Computed values

With DD-PBE0 on HSE06 geometries, we obtain for the Mg vacancy next to Sc substituting for Mg in MgO (charge +2, spin 3/2, about C2v symmetry) a net unpaired spin on all magnesium atoms combined of -0.05 electrons, a net unpaired spin on all oxygen atoms combined of 3.06 electrons and a net unpaired spin on all scandium atoms combined of 0.00 electrons.